Zr2RhCu (Amm2) by r2SCAN => colour CIELAB (L*) 77, colour CIELAB (a*) 1, colour CIELAB (b*) 2, colour CIELAB (C*) 2
Mo2Ta5 (P-1, No. 2) by r2SCAN => colour CIELAB (L*) 79, colour CIELAB (a*) 0.00, colour CIELAB (b*) 2, colour CIELAB (C*) 2